DFT results

Zr2Ti4CrN7 (I4/mmm) by PBEsol (remark: not the ground state) => spin polarization around the Fermi energy -0.68 %, arithmetic mean of the Voigt and Reuss shear moduli 167.6 GPa, Hill-averaged Young's modulus 416.1 GPa, C11 490.0 GPa, C12 199.0 GPa, C13 115.7 GPa
InRu₄Sc₅ (#123) by r²SCAN+SOC => DOS near E_F (about ±0.2 eV) 0.552 states/eV per atom
Sc3HfO (Cm) by MACE-MPA-0 (machine-learned potential) => incompressibility 96 GPa
In2Ga2BAs5 (I-4m2) by HSE06 => calculated largest gap near E_F 0.588 eV, calculated electronic gap between occupied and empty levels 0.588 eV
AlIn₇Sb₈ (#38), neutral In self-interstitial, 32-atom cell, from the pure elements by SevenNet-0 (machine-learned potential) => E_form 1.15 eV
Zn₅Pd (#189), neutral Zn monovacancy (next to 2 Pd and 10 Zn), 36-atom cell, Pd-rich by MACE-MPA-0 (machine-learned potential) => E_form 0.28 eV
GaAlN2 (Cm), neutral N vacancy (site 3 of 6), 36-atom cell by r2SCAN => average outward movement of the atoms coordinating the defect site -0.039 Å, maximum change in position of a host atom 0.121 Å
Pd₂PtRu₃Si₃ (#6) by OFR2 => DOS near E_F (about ±0.4 eV) 0.692 states/eV per atom